Simulation summary

formula & symmetry & system & method & remark & result \\
\hline
a-InGaZnO$_{4}$ obtained at a quenching rate of 3 K ps⁻¹ & - & interstitial H (charge 0; as H on metal; nearest metals Zn at 1.7 Å, Ga at 2.2 Å, Ga at 2.7 Å, In at 2.9 Å and Zn at 3.2 Å) & HSE06 on r2SCAN geometries & not checked against measurements; a learned potential made the glass; this form is never the stable one in HSE06 & second-moment width √M$_{2}$ of the full In, Ga and H ESR hyperfine envelope 16.7 mT; second-moment width √M$_{2}$ of the full In, Ga and H ESR hyperfine envelope omitting the nucleus with the largest share of M$_{2}$ 6.4 mT; normalized participation ratio of the spin density (~170-atom cell) 0.032 \\
diamond cubic silicon & Fd$\bar{3}$m & interstitial W, lowest-energy configuration for each charge state & DFT (r2SCAN) & - & defect relaxation volume for q = 0 2.4 Å3; biaxial strain coefficient of the formation energy, (001) plane, tensile strain positive, charge state q = 0 -18 meV/%; ∂E$_{form}$/∂ε for [110] uniaxial loading with free lateral relaxation, tensile strain positive, charge 0 -9 meV/% \\
amorphous indium zinc oxide with an atomic In:Zn ratio of 2:1 & - & 48 In atoms, pristine structure from quench run 1 & HSE06 on r2SCAN geometries & such values missed their lab check, which had only other elements; a learned potential made the glass & average magnitude of the ¹¹⁵In quadrupole coupling constant C_Q over all In atoms 234 MHz; average absolute nuclear quadrupole coupling constant (C_Q) of ¹¹⁵In for the 3 sites with 4-fold oxygen coordination 292 MHz; average absolute nuclear quadrupole coupling constant (C_Q) of ¹¹⁵In for the 19 sites with 5-fold oxygen coordination 260 MHz; average absolute nuclear quadrupole coupling constant (C_Q) of ¹¹⁵In for the 26 sites with 6-fold oxygen coordination 208 MHz \\
Si–N bond cleavage in Si(CH$_{3}$)(NH$_{2}$)$_{2}$-NHSiH$_{3}$ (a cluster model of SiCN) by HF together with H$_{3}$O⁺ in aqueous solution & - & microsolvated by 3 additional H2O, c(preassociated etchant) = 1 mol/L, associative path & ωB97M-V/C-PCM//B3LYP-D4 & this method missed its lab check; probably overstates the barrier, as another protonated group would leave first; another path, with a much lower barrier, may be taken instead; ωB97M-V's Si-N barriers are far below those from measured etch rates & overall free-energy barrier ΔG‡ (25 °C, largest climb from the reactants or any earlier minimum) 55.5 kJ/mol; log₁₀(k$_{TST}$/s⁻¹) per bond (25 °C, [preassociated etchant] = 1 M) 3.1 \\
an extra Cu atom in amorphous HfO2 & - & charge +1, mean over cells' lowest sites & DFT (r2SCAN) & this method missed its lab check; a learned potential made the glass & shortest Cu–X distance (X = any atom) 1.88 Å \\
W (110), bare & - & reaction MoF6 → MoF5* + F* at a full inhibitor layer of 3-hexyne (bound by hexyne → C6H9* + ½ H2; 3.4 per nm²), less one molecule per cell,, in-plane cell area 1.48 nm², pressure of the gas 10 Pa & transition-state theory on rev-vdW-DF2//r2SCAN+rVV10 & not checked against measurements; an unconfirmed saddle; with estimated vibrations & log10(r$_{net}$ / s⁻¹) per site at 250 °C, competing reactions neglected 4.2; log10(r$_{net}$ / s⁻¹) per site at 400 °C, competing reactions neglected 4.1; log10(r$_{net}$ / s⁻¹) per site at 550 °C, competing reactions neglected 4.1 \\
2H-molybdenum disulphide & - & interstitial As & r2SCAN+rVV10 & - & arsenic Bader net charge at a total defect charge of +3 1.12 e; arsenic Bader net charge at a total defect charge of +2 0.91 e; arsenic Bader net charge at a total defect charge of +1 0.76 e; arsenic Bader net charge at a total defect charge of -1 -0.02 e \\
initial complex formed between MoO$_{2}$Cl$_{2}$ and N$_{2}$H$_{4}$ in the gas phase before protolytic cleavage to MoO$_{2}$(NH$_{2}$NH)Cl and HCl & - & multiplicity = 1 & PW6B95-D3(BJ)//ωB97X-D3(BJ) & not checked against measurements & ΔH(298 K) relative to separated reactants -78.6 kJ/mol \\